Simulation summary

At the r2SCAN level, GaCo3NbHf (R3m) shows a ρ_calc of 10.14 g/cc, an E_coh of 5.22 eV per atom and a density of states at the Fermi energy of 0.892 per eV per atom.

In experiments on Tl3PS4 (K3PS4 type, Pnma), the density is 6.04 g/cm³ (X-ray density, X-ray diffraction). At the r2SCAN+rVV10 level, thallium tetrathiophosphate (I-43m) shows a ρ_calc of 5.98 g/cc, a formation energy with respect to competing phases of 54 meV atom⁻¹ and an E_coh of 3.32 eV per atom.

According to r2SCAN, RhPb2F7 (P2_1/c) has a ρ_calc of 7.40 g/cc, a formation energy with respect to competing phases of -40 meV atom⁻¹ and an E_coh of 4.02 eV per atom.

Measurements on SmOBr (P4/nmm) find a density of 6.616 g/cm³. According to r2SCAN+rVV10, samarium oxide bromide (P4/nmm) has a ρ_calc of 6.66 g/cc and a formation energy with respect to competing phases of -141 meV atom⁻¹.

Experiment gives Se (phase not stated) a density of 4.81 g/cm³ (printed as specific gravity). According to rev-vdW-DF2, elemental selenium (Pbca) has a ρ_calc of 4.88 g/cc.

At the r2SCAN level, Zr5CSb3 (P6_3/mcm) shows a ρ_calc of 7.70 g/cc, a formation energy with respect to competing phases of -11 meV atom⁻¹, an E_coh of 5.74 eV per atom and a density of states at the Fermi energy of 0.69 per eV per atom.

At the r2SCAN level, CuCsO (Pnma) shows a ρ_calc of 4.62 g/cc, a formation energy with respect to competing phases of -60 meV atom⁻¹ and an E_coh of 3.55 eV per atom.

At the r2SCAN level, AlCu2RuSi (P4/nmm) shows a ρ_calc of 7.66 g/cc, a formation energy with respect to competing phases of 39 meV atom⁻¹, an E_coh of 4.86 eV per atom and a density of states at the Fermi energy of 0.22 per eV per atom.

According to r2SCAN, magnesium fluorotitanate (Fm-3m) has a ρ_calc of 2.72 g/cc, a formation energy with respect to competing phases of -60 meV atom⁻¹ and an E_coh of 5.22 eV per atom.

At the r2SCAN+rVV10 level, Na3NiGe3 (Cmcm) shows a ρ_calc of 3.73 g/cc, a formation energy with respect to competing phases of 41 meV atom⁻¹, an E_coh of 3.10 eV per atom and a density of states at the Fermi energy of 0.22 per eV per atom.

In the lab, GaSbO4 (tetragonal, P42/mnm) shows a density of 6.57 g/cm³ (powder, from lattice parameters, X-ray density). According to r2SCAN+rVV10, gallium antimonate (P2_1/c) has a ρ_calc of 6.59 g/cc, a formation energy with respect to competing phases of -102 meV atom⁻¹ and an E_coh of 4.74 eV per atom.

According to vdW-DF-cx, Sn2NaSb2 (R-3m) has a ρ_calc of 5.53 g/cc and a density of states at the Fermi energy of 0.47 per eV per atom.